First-principles data

r²SCAN run on Ta5GeB2 in I4/mcm, wavelength: 633, thickness: 10 finished: CIELAB b* = 3, CIE 1976 a,b chroma = 3, solar absorption efficiency of a flat surface = 46 %, visible light transmittance of a film 10 nm thick = 24 %, width of the photon-energy range with indefinite permittivity = 0.00 eV, 633 nm reflectivity contrast between light polarizations = 4 points
GGA-PBEsol run on BiSnIn in I41md, wavelength: 555, thickness: 200 finished: CIELAB b* = -3, CIE 1976 a,b chroma = 3, solar absorption efficiency of a flat surface = 53 %, visible light transmittance of a film 200 nm thick = 0.00 %, width of the photon-energy range with indefinite permittivity = 0.00 eV, 555 nm reflectivity contrast between light polarizations = 12 points
GGA-PBEsol run on Zr2Y3N4 in P-3m1, wavelength: 633, thickness: 10 finished: CIELAB b* = 38, CIE 1976 a,b chroma = 38, solar absorption efficiency of a flat surface = 40 %, visible light transmittance of a film 10 nm thick = 53 %, width of the photon-energy range with indefinite permittivity = 0.00 eV, 633 nm reflectivity contrast between light polarizations = 4 points
GGA-PBEsol run on TiNi6Ga in P4/mmm, wavelength: 555, thickness: 200 finished: CIELAB b* = 2, CIE 1976 a,b chroma = 4, solar absorption efficiency of a flat surface = 35 %, visible light transmittance of a film 200 nm thick = 0.00 %, width of the photon-energy range with indefinite permittivity = 0.00 eV, 555 nm reflectivity contrast between light polarizations = 2 points
GGA-PBEsol run on Ta2Ni3Si in P63/mmc, wavelength: 633, thickness: 10 finished: CIELAB b* = 1, CIE 1976 a,b chroma = 1, solar absorption efficiency of a flat surface = 40 %, visible light transmittance of a film 10 nm thick = 21 %, width of the photon-energy range with indefinite permittivity = 0.00 eV, 633 nm reflectivity contrast between light polarizations = 14 points
GGA-PBEsol run on zirconium carbosulfide MAX phase, wavelength: 633, thickness: 10 finished: CIELAB b* = 6, CIE 1976 a,b chroma = 6, solar absorption efficiency of a flat surface = 46 %, visible light transmittance of a film 10 nm thick = 36 %, width of the photon-energy range with indefinite permittivity = 0.00 eV, 633 nm reflectivity contrast between light polarizations = 9 points
GGA-PBEsol run on In2La4O in I4/mmm, wavelength: 633, thickness: 10 finished: CIELAB b* = 5, CIE 1976 a,b chroma = 5, solar absorption efficiency of a flat surface = 44 %, visible light transmittance of a film 10 nm thick = 33 %, width of the photon-energy range with indefinite permittivity = 0.00 eV, 633 nm reflectivity contrast between light polarizations = 10 points
GGA-PBEsol run on Cu3TiTe4 in P-43m, wavelength: 633, thickness: 10 finished: CIELAB b* = 6, CIE 1976 a,b chroma = 7, solar absorption efficiency of a flat surface = 63 %, visible light transmittance of a film 10 nm thick = 31 %, width of the photon-energy range with indefinite permittivity = 0.00 eV, 633 nm reflectivity contrast between light polarizations = 0 points
GGA-PBEsol run on Y2Te in I4/mmm, wavelength: 633, thickness: 10 finished: CIELAB b* = 14.1, CIE 1976 a,b chroma = 14, solar absorption efficiency of a flat surface = 45 %, visible light transmittance of a film 10 nm thick = 36 %, width of the photon-energy range with indefinite permittivity = 0.00 eV, 633 nm reflectivity contrast between light polarizations = 1 points
r²SCAN run on aurostibite (gold diantimonide), wavelength: 633, thickness: 10 finished: CIELAB b* = -2, CIE 1976 a,b chroma = 3, solar absorption efficiency of a flat surface = 36 %, visible light transmittance of a film 10 nm thick = 14 %, width of the photon-energy range with indefinite permittivity = 0.00 eV, 633 nm reflectivity contrast between light polarizations = 0 points
r²SCAN run on Hf2Pd in I4/mmm, wavelength: 633, thickness: 10 finished: CIELAB b* = 4, CIE 1976 a,b chroma = 5, solar absorption efficiency of a flat surface = 41 %, visible light transmittance of a film 10 nm thick = 20 %, width of the photon-energy range with indefinite permittivity = 0.00 eV, 633 nm reflectivity contrast between light polarizations = 4 points
GGA-PBEsol run on Cr4CaC4 in I4/m, wavelength: 555, thickness: 200 finished: CIELAB b* = 6, CIE 1976 a,b chroma = 9, solar absorption efficiency of a flat surface = 48 %, visible light transmittance of a film 200 nm thick = 0.00 %, width of the photon-energy range with indefinite permittivity = 0.00 eV, 555 nm reflectivity contrast between light polarizations = 1 points
r²SCAN run on Hf4C3 in C2/m, wavelength: 633, thickness: 10 finished: CIELAB b* = 2, CIE 1976 a,b chroma = 2, solar absorption efficiency of a flat surface = 53 %, visible light transmittance of a film 10 nm thick = 35 %, width of the photon-energy range with indefinite permittivity = 0.00 eV, 633 nm reflectivity contrast between light polarizations = 7 points
r²SCAN run on ordered PtIn0.5Ga0.5 in Pmmn, wavelength: 1200, thickness: 10 finished: CIELAB b* = 2, CIE 1976 a,b chroma = 2, solar absorption efficiency of a flat surface = 38 %, visible light transmittance of a film 10 nm thick = 29 %, width of the photon-energy range with indefinite permittivity = 0.00 eV, 1200 nm reflectivity contrast between light polarizations = 17 points
GGA-PBEsol run on PbCoGe in F-43m, wavelength: 555, thickness: 200 finished: CIELAB b* = 1, CIE 1976 a,b chroma = 5, solar absorption efficiency of a flat surface = 40 %, visible light transmittance of a film 200 nm thick = 0.00 %, width of the photon-energy range with indefinite permittivity = 0.00 eV, 555 nm reflectivity contrast between light polarizations = 0 points
r²SCAN run on Al8CoY2 in P4/mmm, wavelength: 633, thickness: 10 finished: CIELAB b* = 1, CIE 1976 a,b chroma = 1, solar absorption efficiency of a flat surface = 43 %, visible light transmittance of a film 10 nm thick = 17 %, width of the photon-energy range with indefinite permittivity = 0.00 eV, 633 nm reflectivity contrast between light polarizations = 4 points